Within GW (G0W0 from PBE), HfSiO4 (hafnium orthosilicate) in No. 216 is found to have a calculated E_gap of 6.93 eV. Experiment gives HfSiO4 (amorphous) a band gap of 6.0 eV. wurtzite AlN in P63mc was studied in HSE06@PBE, where its calculated E_gap equals 5.54 eV. In experiments on AlN (P63mc), the band gap is 6.02 eV (298 K, direct).